Simulation summary

Crystal, Space group, System, expt., Method, Remark, Result
TiNbB2, Amm2, "neutral niobium-site vacancy, 28-atom simulation cell", -, r2SCAN, -, density of states within about 0.4 eV of the Fermi level 0.429 states/eV per atom
niobium iron antimonide half-Heusler, -, "titanium at the niobium position, substitution level 1/8", -, PBE, -, lattice constant a 5.950 Å; mean distance from the doped site to its 4 nearest neighbours 2.601 Å; change in volume per atom -0.159 %
6H-silicon carbide, -, -, "band gap = 2.86 eV (6H, 298 K, indirect)", rSCAN, -, calculated widest gap near the Fermi level 2.401 eV; calculated gap between filled and empty levels 2.401 eV
Ba2InBi, Amm2, -, -, PBE, -, volume 42 Å³/atom
LiFeP, P4/nmm, "Cd substituting for Li, 12.5% Cd", -, PBE, -, density of states within about 0.4 eV of the Fermi level 0.456 states/eV per atom
YInH6O6, P-6, -, -, AM05, doubtful: it includes the strain energy of another functional's geometry, energy of mixing from YH3O3 and InH3O3 in the P63/m structure 23.57 meV/atom
WTiO4, P21/c, -, -, optB88-vdW, -, calculated band gap 0.0 eV
rock-salt TiN, Fm-3m, "Zr substituting for Ti, 6.25% Zr", -, LAK, -, density of states within about 0.4 eV of the Fermi level 0.375 states/eV per atom